Within r²SCAN+rVV10, a Mn-for-Al substitution (MnAl) in ordered AlSb0.5As0.5 (P-4m2, #115) (chemically ordered alloy) is found to have a nearest-neighbor Mn-As distance (charge state 0) of 2.50 Å, an off-centre displacement of the Mn atom at charge 0 of 0.13 Å, a nearest-neighbor Mn-As distance (charge state -1) of 2.52 Å and an off-centre displacement of the Mn atom at charge -1 of 0.11 Å.